DFT-PBEsol gives the CrB-type NiB (001) surface (8.9 Å thick film) a density of states within about 0.2 eV of the Fermi level of 0.286 states/eV per atom.
DFT-r2SCAN gives the bcc W (110) surface (11.2 Å thick film) a density of states within about 0.2 eV of the Fermi level of 0.627 states/eV per atom.
DFT (LDA) predicts that the rhombohedral InAg2 (11-20) surface (R3m, no. 160) (7.6 Å thick film) (remark: doubtful) has a density of states within about 0.2 eV of the Fermi level of 0.297 states/eV per atom.
rev-vdW-DF2 gives the hexagonal WTaN2 (11-20) surface (P-6m2, no. 187) (7.2 Å thick film) a density of states within about 0.2 eV of the Fermi level of 0.426 states/eV per atom.
DFT-PBE predicts that the CaF2-type CoSi2 (111) surface (6.2 Å thick film) has a density of states within about 0.2 eV of the Fermi level of 0.573 states/eV per atom.
DFT-PBE predicts that the orthorhombic Pd3Pt2 (001) surface (Immm, no. 71) (7.0 Å thick film) has a density of states within about 0.2 eV of the Fermi level of 2.083 states/eV per atom.
DFT-PBEsol predicts that the tetragonal FeAgAs (001) surface (P4/nmm, no. 129) (18.0 Å thick film) (remark: doubtful) has a density of states within about 0.2 eV of the Fermi level of 0.477 states/eV per atom.
DFT-r2SCAN predicts that the orthorhombic Ta3CN2 (010) surface (Amm2, no. 38) (9.2 Å thick film) has a density of states within about 0.2 eV of the Fermi level of 0.415 states/eV per atom.
DFT-r2SCAN predicts that the B2 AlCo (110) surface (6.0 Å thick film) has a density of states within about 0.2 eV of the Fermi level of 0.738 states/eV per atom.
rev-vdW-DF2 predicts that tetragonal WGeSi (I4mm, no. 107) has a density of states within about 0.2 eV of the Fermi level of 0.187 states/eV per atom and a mean Fermi velocity of 4.648 10⁵ m/s.
DFT-PBEsol gives a film, in (001) orientation, of Al2CuMg (approximately 11 Å thick, with In on the outermost Al sites) (remark: doubtful) a density of states within about 0.2 eV of the Fermi level of 0.461 states/eV per atom.
r2SCAN+rVV10 predicts that the tetragonal NbTa2C2Si (110) surface (I4mm, no. 107) (4.4 Å thick film) has a density of states within about 0.2 eV of the Fermi level of 0.498 states/eV per atom.
DFT (LDA) gives a sheet of alpha-TiCl3 (R-3) (2 layers) a density of states within about 0.2 eV of the Fermi level of 0.802 states/eV per atom, a spin polarisation near the Fermi level of 99.88 % and a largest spin moment on one atom of 1.034 μB.
DFT-PBEsol gives the orthorhombic Ni3Ta (001) surface (Pmmn, no. 59) (9.0 Å thick film) a density of states within about 0.2 eV of the Fermi level of 0.610 states/eV per atom.
DFT-PBEsol gives the tetragonal MoW2Si6 (110) surface (I4/mmm, no. 139) (6.8 Å thick film) a density of states within about 0.2 eV of the Fermi level of 0.654 states/eV per atom.
optB88-vdW predicts that a sheet of WHfSe4 (Cm) (2 layers) has a density of states within about 0.2 eV of the Fermi level of 0.586 states/eV per atom.